First-principles data

HSE06+D3(BJ) gives cinnabar (HgS) (P3221) an E_f of -0.30 eV atom⁻¹. In experiments on HgS (P3221), the formation enthalpy is -13.9 kcal/mol (cinnabar, 298 K).
WC gives InPd2Zr2As (I-42d) (remark: doubtful: it includes the strain energy of another functional's geometry) an E_f of -0.75 eV atom⁻¹.